Computed values

With DFT (r2SCAN), we obtain for Ba<sub>3</sub>Au<sub>2</sub>Cd<sub>2</sub>As<sub>4</sub> (P-3m1) an E<sub>f</sub> of -1.0 eV/atom.

Calculations on SnGePb (P3m1) with DFT-PBEsol yield a D<sub>calc</sub> of 6.808 g cm⁻³, a mean nearest-neighbour (NN) spacing of 2.720 Å, a lattice parameter a of 4.453 Å, a lattice parameter c of 22.64 Å and an avg. NN distance at the Pb site (4 neighbors) of 2.861 Å.